Computed values

MS2 predicts that the (10-10) surface plane of cadmoselite (CdSe) (3.8 Å thick) (remark: doubtful: it includes the strain energy of another functional's geometry) has an E_surf of 0.26 J m⁻².
PET-OMAD-S (machine-learned potential) gives the (001) surface of rutile SnO2 (space group P42/mnm) (6.4 Å film) an E_surf of 1.83 J m⁻².
PET-OMat-S (machine-learned potential) gives the (010) surface of marcasite-type FeSe2 (space group Pnnm) (8.7 Å film) an E_surf of 0.83 J m⁻².
PET-MAD-S 1.6 (machine-learned potential) predicts that a (110)-oriented TiTaNb2C4 surface (space group P4mm, tetragonal) (4.4 Å thick) has an E_surf of 1.89 J m⁻².
SevenNet-0 (machine-learned potential) predicts that a (10-10)-oriented Fe2Si surface (space group P-3m1, trigonal) (6.8 Å thick) has an E_surf of 1.76 J m⁻².
SevenNet-l3i5 (machine-learned potential) gives a (11-20)-oriented FeCo surface (space group P-6m2, hexagonal) (8.5 Å thick) an E_surf of 3.06 J m⁻².
DFT-PBEsol predicts that a (11-20)-oriented Ta6C2N surface (space group P312, trigonal) (10.8 Å thick) (remark: doubtful: it includes the strain energy of another functional's geometry) has an E_surf of 3.84 J m⁻².
EAM (force field) gives a (100)-oriented PdNi surface (space group Pmmn, orthorhombic) (6.7 Å thick) an E_surf of 1.81 J m⁻².
PBE+D3 gives the (11-20) surface of GaAl2N3 (space group P3m1) (6.2 Å film) (remark: doubtful: it includes the strain energy of another functional's geometry) an E_surf of 2.38 J m⁻².
DFT-PBE predicts that the (001) surface of rock-salt TiN (space group Fm-3m) (10.5 Å film) (remark: doubtful: it includes the strain energy of another functional's geometry) has an E_surf of 1.14 J m⁻².
DFT-PBE gives a (010)-oriented Hf2TiCN2 surface (space group Imm2, orthorhombic) (9.0 Å thick) an E_surf of 1.42 J m⁻².
DFT-PBE gives a (100)-oriented TaRuO4 surface (space group Cmmm, orthorhombic) (6.4 Å thick) (remark: doubtful: it includes the strain energy of another functional's geometry) an E_surf of 1.14 J m⁻².
DFT-PBE predicts that a (111)-oriented Li3As surface (space group Pm-3m, cubic) (6.8 Å thick) (remark: doubtful: it includes the strain energy of another functional's geometry) has an E_surf of 0.44 J m⁻².
DFT-PBEsol predicts that a (111)-oriented Sr2CoH6 surface (space group Fm-3m, cubic) (17.2 Å thick) (remark: doubtful: it includes the strain energy of another functional's geometry) has an E_surf of 0.59 J m⁻².
RPBE predicts that a (001)-oriented rutile HfO2 surface (space group P4_2/mnm, tetragonal) (8.0 Å thick) (remark: doubtful: it includes the strain energy of another functional's geometry) has an E_surf of 1.85 J m⁻².
DFT-PBEsol gives a (110)-oriented chalcopyrite CuGaTe2 surface (6.4 Å thick) an E_surf of 0.38 J m⁻².
PET-OMat-S (machine-learned potential) predicts that a (11-20)-oriented MgGeN2 surface (space group R3m, rhombohedral) (4.8 Å thick) has an E_surf of 1.29 J m⁻².
SevenNet-l3i5 (machine-learned potential) predicts that a (100)-oriented Ga3Al2P4As surface (space group Imm2, orthorhombic) (7.9 Å thick) has an E_surf of 0.76 J m⁻².
DFT-PBE gives a (110)-oriented TiMo6 surface (space group C2/m, monoclinic) (8.6 Å thick) (remark: doubtful: it includes the strain energy of another functional's geometry) an E_surf of 2.98 J m⁻².
DFT-PBE predicts that a (100)-oriented Cu3Al surface (space group Pmmn, orthorhombic) (6.4 Å thick) has an E_surf of 1.28 J m⁻².
DFT-PBEsol gives a (11-20)-oriented Na2HCl surface (space group R-3m, rhombohedral) (3.7 Å thick) an E_surf of 0.28 J m⁻².
SevenNet-0 (machine-learned potential) gives a (10-10)-oriented wurtzite MgTe surface (4.0 Å thick) an E_surf of 0.24 J m⁻².
vdW-DF-cx predicts that the (010) surface of monoclinic ZrO2 (space group P21/c) (5.2 Å film) (remark: doubtful: it includes the strain energy of another functional's geometry) has an E_surf of 2.66 J m⁻². In the lab, ZrO2 (monoclinic, P21/c) shows a mean surface energy of 1.9 J/m² (surface enthalpy, derived from calorimetric data).
PET-OMat-S (machine-learned potential) predicts that a (11-20)-oriented BaHfN2 surface (space group R3m, rhombohedral) (7.3 Å thick) has an E_surf of 0.67 J m⁻².
PET-OMat-S (machine-learned potential) predicts that a (0001)-oriented alpha-quartz SiO2 surface (11.0 Å thick) has an E_surf of 2.23 J m⁻². In experiments on SiO2 (quartz, P3121), the mean surface energy is 0.78 J/m² (powder).
DFT-PBE predicts that a (110)-oriented NiIn4 surface (space group Ccce, orthorhombic) (8.3 Å thick) has an E_surf of 0.53 J m⁻².
PBE+D2 gives a (100)-oriented ZrGa3 surface (space group I4/mmm, tetragonal) (7.8 Å thick) (remark: doubtful: it includes the strain energy of another functional's geometry) an E_surf of 1.89 J m⁻².
SevenNet-l3i5+D3(BJ) (machine-learned potential) gives a (0001)-oriented InGaO3 surface (space group R-3, rhombohedral) (18.8 Å thick) an E_surf of 1.31 J m⁻².
RPBE predicts that the (010) surface of Ca2WN2 (space group C2/m) (7.8 Å film) (remark: doubtful: it includes the strain energy of another functional's geometry) has an E_surf of 0.79 J m⁻².
DFT-PBE predicts that a (001)-oriented rock-salt MgSe surface (16.3 Å thick) (remark: doubtful: it includes the strain energy of another functional's geometry) has an E_surf of 0.30 J m⁻².
MACE-MPA-0 (machine-learned potential) gives a (110)-oriented TiCoNiAl surface (space group P4mm, tetragonal) (6.3 Å thick) an E_surf of 1.74 J m⁻².
MACE-MPA-0 (machine-learned potential) gives a (110)-oriented CsCl-type YRh surface (4.8 Å thick) an E_surf of 1.04 J m⁻².